At the r2SCAN+rVV10//rev-vdW-DF2 level, the reaction Al(N(CH3)2)(iPr-amd)* → Al(N(CH3)2)* + iPr-amd* on Al-terminated θ-CuAl2(001) (iPr-amd: N,N'-diisopropylacetamidinate) (remark: this method puts whole depositions too far uphill) shows a ΔE of reaction with adsorbates at infinite separation of 0.26 eV.